Computed values

Within r²SCAN, tetragonal Ni$_2$CaGe$_2$ in I4/mmm is found to have a mean ε2 over 800–2500 nm (interband only, no Drude term) of 21.
monoclinic Ga$_3$PtZr$_3$ in C2/m was studied in r²SCAN, where its mean ε2 over 800–2500 nm (interband only, no Drude term) equals 38.
La6GeP2Te3 in C2/m was studied in r2SCAN+rVV10, where its mean ε2 over 800–2500 nm (interband only, no Drude term) equals 3.9.
monoclinic TiHf$_2$Ca$_3$As$_6$ in C2/m was studied in r²SCAN, where its mean ε2 over 800–2500 nm (interband only, no Drude term) equals 13.
CaMgPdGe2 in I-4m2 was studied in r²SCAN, where its mean ε2 over 800–2500 nm (interband only, no Drude term) equals 21.
Cu3Te2 in P-421m was studied in r²SCAN, where its mean ε2 over 800–2500 nm (interband only, no Drude term) equals 15.
orthorhombic RuMgAs in Pnma was studied in r²SCAN, where its mean ε2 over 800–2500 nm (interband only, no Drude term) equals 19.
orthorhombic PbZn$_5$La$_2$ in Cmcm was studied in r²SCAN, where its mean ε2 over 800–2500 nm (interband only, no Drude term) equals 36.